Simulation summary

- C (carbon) (R-3m): LDA (remark: doubtful: the k-mesh, or the interpolation on it, may be too coarse; without LO-TO splitting) maximum zone-center phonon frequency (no LO-TO splitting) 1608 cm^-1 [experimental value: C (diamond, Fd-3m): highest zone-centre phonon = 1332 cm⁻¹ (single crystal, Raman)]
- AlInN2 (R-3m): PBEsol+D3(BJ) V/N 10.2 Å³ per atom
- Cu2SeSnTe3Zn (Cm): r2SCAN V/N 27.2 Å³ per atom
- SrGaB2O6 (R-3): PBEsol mean density of states in a window of roughly ±0.4 eV centred on E_F 0.568 states/eV per atom
- NaInRuH6 (P312): r2SCAN calculated density 4.038 g/cm^3, mean nearest-neighbour (NN) spacing 1.794 Å, unit-cell parameter a 4.691 Å, unit cell dimension c 5.285 Å, mean Na-site bond distance (CN = 6) 2.240 Å
- C5PbSi4 (I-4): PBEsol (remark: without LO-TO splitting) maximum zone-center phonon frequency (no LO-TO splitting) 808 cm^-1
- AlAuCaMg (Cmc21): r2SCAN-L calculated VBM–CBM gap 0.00 eV
- Al2Te5 (Cmc21), +2% biaxial strain in the (001) plane: HSE06+D3 longest Te bond length in the first coordination shell 3.012 Å, ε_zz (z normal to the (001) plane) -1.327 %
- As3Cs2Mg4Na2P (I4mm): HSE06 (remark: doubtful: it includes the strain energy of another functional's geometry) enthalpy of mixing ΔH_mix from the P4mm end members CsNaMg2P2 and CsNaMg2As2 6.097 meV/atom
- KCO3 (R-3c): MS2 mean density of states in a window of roughly ±0.2 eV centred on E_F 1.086 states/eV per atom
- ZrIr2In (Fm-3m): r2SCAN V/N 17.3 Å³ per atom
- AgAlSTe (Cc): r2SCAN direction-averaged hole mass m_h (harmonic mean) 0.422 m_0